DFT results

orthorhombic Ca<sub>3</sub>SiSe<sub>5</sub> (Pnma) | r2SCAN | volumetric mass density 3.49 g/cm3 | energy above the convex hull of competing phases 93 meV/atom | cohesive energy of the solid 4.25 eV per atom